Simulation summary

TaNbN2Cl2 (Pmm2)
functional: r2SCAN+rVV10
density: 5.93 g/cm³
decomposition energy (negative if stable): 67 meV per atom
cohesion energy: 5.97 eV per atom
DOS at EF: 0.26 per eV per atom

cubic LiYZn₂ (Fm3̄m)
functional: r2SCAN
density: 4.98 g/cm³
cohesion energy: 2.42 eV per atom
DOS at EF: 0.454 per eV per atom

Cs2TiN2 (Ibam)
functional: r2SCAN
density: 4.48 g/cm³
cohesion energy: 3.90 eV per atom

monoclinic NiTi₂Te₄ (C2/m)
functional: r2SCAN+rVV10
density: 6.92 g/cm³
decomposition energy (negative if stable): 76 meV per atom
cohesion energy: 4.20 eV per atom
DOS at EF: 0.44 per eV per atom

cubic Tl₂ZrTeO₆ (Fm3̄m)
functional: r2SCAN
density: 8.84 g/cm³
cohesion energy: 4.65 eV per atom

cubic Li₃NbS₄ (P4̄3m)
functional: r2SCAN+rVV10
density: 1.87 g/cm³
decomposition energy (negative if stable): 97 meV per atom
cohesion energy: 4.25 eV per atom
experimental value: Li3NbS4 (rock salt): density 2.92 g/cm³ (powder, mechanochemically prepared, may contain amorphous phase, gas pycnometry)

tetragonal BaPtSe₂ (P4/mbm)
functional: r2SCAN
density: 7.83 g/cm³
decomposition energy (negative if stable): 31 meV per atom
cohesion energy: 4.56 eV per atom

monoclinic La₂O₂(SO₄) (C2/c)
functional: r2SCAN
density: 5.44 g/cm³
decomposition energy (negative if stable): -121 meV per atom
cohesion energy: 6.05 eV per atom
experimental value: density 5.58 g/cm³ (X-ray density)

cubic Ni₃InH (Pm3̄m)
functional: r2SCAN
density: 9.35 g/cm³
decomposition energy (negative if stable): -38 meV per atom
cohesion energy: 3.88 eV per atom
DOS at EF: 0.19 per eV per atom

rhombohedral KLiBr₂ (R3̄m)
functional: r2SCAN+rVV10
density: 3.17 g/cm³
decomposition energy (negative if stable): 46 meV per atom
cohesion energy: 3.19 eV per atom

Li2Mg2Hg5Cd (P4/mmm)
functional: r2SCAN
density: 9.83 g/cm³
decomposition energy (negative if stable): 0 meV per atom
cohesion energy: 1.25 eV per atom
DOS at EF: 0.29 per eV per atom

tetragonal SrPrCrO₄ (I4mm)
functional: r2SCAN
density: 6.25 g/cm³
decomposition energy (negative if stable): -28 meV per atom

cubic NaLa₃SnSe₃ (Pm3̄m)
functional: r2SCAN+rVV10
density: 5.47 g/cm³
decomposition energy (negative if stable): 17 meV per atom
cohesion energy: 4.97 eV per atom
DOS at EF: 0.05 per eV per atom

α-glycine (C₂H₅O₂N) (P2₁/c)
functional: r2SCAN+D4
density: 1.68 g/cm³
decomposition energy (negative if stable): 94 meV per atom

orthorhombic CoP₂ (Pnnm)
functional: r2SCAN
density: 5.16 g/cm³
decomposition energy (negative if stable): 36 meV per atom
cohesion energy: 4.32 eV per atom
DOS at EF: 0.28 per eV per atom
experimental value: CoP2 (monoclinic, P21/c): density 5.08 g/cm³ (300 K)

rhombohedral Mg₂Ni₃Ge (R3̄m)
functional: r2SCAN
density: 6.12 g/cm³
decomposition energy (negative if stable): -56 meV per atom
cohesion energy: 3.90 eV per atom
DOS at EF: 0.38 per eV per atom

tetragonal Li₂CaSnSe₄ (I4̄2m)
functional: r2SCAN
density: 4.08 g/cm³
decomposition energy (negative if stable): 50 meV per atom
cohesion energy: 3.58 eV per atom

Ca₃Sc₂Ge₃O₁₂ garnet
functional: r2SCAN
density: 4.21 g/cm³
decomposition energy (negative if stable): -67 meV per atom
cohesion energy: 5.94 eV per atom

rhombohedral Cs₂PbGeI₆ (R3̄)
functional: r2SCAN+rVV10
density: 4.89 g/cm³
decomposition energy (negative if stable): 30 meV per atom
cohesion energy: 2.78 eV per atom

IrTeI (P21/m)
functional: r2SCAN+rVV10
density: 8.86 g/cm³
cohesion energy: 4.07 eV per atom

cubic Cs₂KAsF₆ (Fm3̄m)
functional: r2SCAN+rVV10
density: 4.27 g/cm³
cohesion energy: 3.83 eV per atom

CaNiN (P4/mmm)
functional: r2SCAN
density: 4.22 g/cm³
cohesion energy: 4.57 eV per atom

NaMgPb (P-62m)
functional: PBE
density: 5.23 g/cm³
decomposition energy (negative if stable): -4 meV per atom
cohesion energy: 1.98 eV per atom
DOS at EF: 0.28 per eV per atom

Li2MgCdSb2 (I-42d)
functional: rev-vdW-DF2
density: 4.44 g/cm³
decomposition energy (negative if stable): 0 meV per atom